Crystal; Space group; Case; Method; Remark; Result; observed
Cu2GaBS4; #82; Mg on the Ga site, under the most favorable growth conditions for the defect; r2SCAN with HSE06 band edges; -; formation energy with Fermi level in mid gap -0.27 eV; -
orthorhombic copper metagermanate; -; -; r2SCAN+rVV10; -; "energy above hull 61 meV/atom; cohesive energy 4.75 eV/atom; density 5.23 g/cm³"; density 5.11 g/cm³
Ag2Cr2O7; P-1; (010) surface, ending in half a plane of O over O, from the bulk band edges; DFT-HSE06; -; ionization potential 7.78 eV; -
GaAl3O6; #2; Mg on the Al site, on the 2i (0.32, 0.08, 0.68) site; r2SCAN with HSE06 band edges; further charges may be stable; "transition level above valence band (0/-1) 1.40 eV; transition level below conduction band (0/-1) 4.36 eV"; -
Ag2ZnSiTe4; #82; Si-on-Zn antisite defect, under the most favorable growth conditions for the defect; r2SCAN+rVV10 with HSE06 band edges; further charges may be stable; formation energy with Fermi level in mid gap 1.43 eV; -
TlPbPO4; #11; -; r2SCAN+rVV10; -; volume 17.8 Å³ per atom; -
BaRu2Ge2; #70; (111) surface, top layer Ba, then Ge; DFT-r2SCAN; -; outer atoms move out from slab middle (Ba) -0.06 Å; -
LaCuSe2; #14; H interstitial; r2SCAN with HSE06 band edges; -; "unpaired electrons (charge +1) 0.00; unpaired electrons (charge 0) 1; unpaired electrons (charge -1) 0.00"; -
FeCoB; Fmmm; (010) surface, ending in Fe over 2 B; DFT-r2SCAN; -; work function 3.84 eV; -
SrGa2Ge2O8; #14; Ge vacancy, reduced coordinates (0.44, 0.7, 0.06), position 4e; DFT-HSE06; further charges may be stable; "transition level above valence band (+3/+2) 0.64 eV; transition level below conduction band (+3/+2) 4.51 eV; transition level above valence band (+2/+1) 1.39 eV; transition level below conduction band (+2/+1) 3.76 eV; transition level above valence band (+1/0) 1.83 eV; transition level below conduction band (+1/0) 3.31 eV"; -
Ti3GeO8; #21; Ge self-interstitial; r2SCAN with HSE06 band edges; further charges may be stable; "unpaired electrons (charge +4) 0.00; unpaired electrons (charge +3) 1; unpaired electrons (charge +2) 0.00"; -
Ag3Ga2AlSe6; #82; (103) surface, top layer 3 Ag, then 3 Se, 3 Ag, 3 Se and GaAl2, from the bulk band edges; DFT-r2SCAN; -; ionization potential 5.60 eV; -